With r2SCAN with HSE06 band edges, we obtain for F replacing O (F_O) in CaV2O6 (C2/m, #12) (site 4i at 0.09 0 0.73, in the growth that favours it most) (remark: further charges may be stable) a defect formation energy of the +1 charge state for E_F at the valence band edge of -2.14 eV and a defect formation energy of the 0 charge state for E_F at the valence band edge of 0.49 eV.
Calculations on Se on Zn's site in Zn4Te3Se (P-43m) with DD-RSH-CAM yield a (+1/+2) level relative to the valence band maximum of 0.12 eV, a (+1/+2) level's depth below the conduction band minimum of 2.41 eV, a (0/+1) level relative to the valence band maximum of 0.37 eV, a (0/+1) level's depth below the conduction band minimum of 2.16 eV, a (-2/0) level relative to the valence band maximum of 1.73 eV and a (-2/0) level's depth below the conduction band minimum of 0.80 eV.
Calculations on the Mn2VGe (111) surface (Fm-3m, #225) (outermost layer Mn, subsurface Ge and, on the other side, outermost layer V, subsurface Mn) with DFT (r2SCAN) yield an average surface energy of the two slab faces of 1.76 J m-2 and an average isotropic surface stress (positive = tensile) of 1.2 N/m.
Calculations on the Sr–Y complex (SrHf–YHf) in ferroelectric orthorhombic HfO2 with DFT (r2SCAN) yield a metastable (-2/-1) level relative to the valence band maximum of 0.61 eV and a metastable (-3/-2) level relative to the valence band maximum of 0.58 eV.
With DFT (r2SCAN), we obtain for a neutral Zr vacancy in Zr2Co (I4/mcm) (Zr-rich) (remark: ends as Co on Zr's site beside a vacancy of Co) a defect formation enthalpy ΔH_f of 2.71 eV.
With DFT (r2SCAN), we obtain for the ZnCN2 (310) surface (I-42d, #122) (outermost layer Zn, subsurface N, half a plane of C2N4, C, Zn, N and Zn, from the bulk band edges) an ionisation energy of 6.10 eV.
With hybrid DFT (HSE06), we obtain for the Cl–vacancy complex (ClSe–VW) in 2H-WSe2 (P63/mmc, #194) (remark: another spin is within 0.1 eV) a total magnetization for charge state q = 0 of 1 μ_B, a total magnetization for charge state q = -1 of 0 μ_B and a total magnetization for charge state q = -2 of 1 μ_B.
Calculations on a single phosphorus impurity atom in ScPdGe (P-62m, #189) with DFT (r2SCAN) (remark: it replaces Ge) yield a ΔH_soln (at solute saturation) of 0.01 eV and a solute relaxation volume of -4.0 Å³ per solute atom.
With DFT (r2SCAN), we obtain for the neutral Li vacancy (VLi) in ilmenite-type LiNbO3 (R-3, #148) (Li-rich) an unrelaxed E_form of 6.37 eV.
Calculations on the neutral La vacancy (VLa) in LaHo3S6 (P21/m, #11) (La-rich) with DFT (r2SCAN) yield an unrelaxed E_form of 9.97 eV.
With r2SCAN with HSE06 band edges, we obtain for S replacing O (SO) in Ca2(Se2O5)(SeO3) (P-1, #2) (site 2i at 0.25 0.07 0.96) (remark: further charges may be stable) a zero-phonon line for electron capture in charge state +2 of 3.23 eV, a relaxation energy for electron capture in charge state +2 of 1.96 eV, an average phonon energy for electron capture in charge state +2 of 32 meV, a lower bound on the electron–phonon coupling strength (Huang–Rhys S) for electron capture at defect charge +2 of 61.0, a classical CC-diagram barrier to nonradiative electron trapping by a defect of charge +2 of 0.20 eV and a PL peak position for radiative electron capture by the +2 charge state of 1.27 eV.
Calculations on the CaZnO2 (110) surface (Pna21, #33) (outermost layer O, subsurface Ca and Ca, from the bulk band edges) with hybrid DFT (HSE06) yield an electron affinity (EA) of 0.60 eV.
With r2SCAN with HSE06 band edges, we obtain for a Li self-interstitial (Li_i) in alpha-Li3BO3 (in the growth that favours it most) a formation energy (E_F = E_g/2) of 0.12 eV.
With DFT (r2SCAN), we obtain for a single nickel impurity atom in β-Ta2N (remark: it replaces Ta; with a chemical potential of -0.39 eV for the replaced atom) a solution energy relative to the elemental solute of 1.92 eV.
Calculations on Mg replacing In (MgIn) in ScIn(BO3)2 (R-3, #148) with r2SCAN with HSE06 band edges (remark: further charges may be stable) yield an emission FWHM at room temperature for electron capture in charge state 0 of 0.82 eV.
Calculations on the (0001) surface of Sn2TeSe (R3m) (ending in Sn over Se and, on the other side, ending in Te over Sn) with r2SCAN+rVV10 yield an average surface energy of the two slab faces of 0.32 J m-2 and an average isotropic surface stress (positive = tensile) of 1.0 N/m.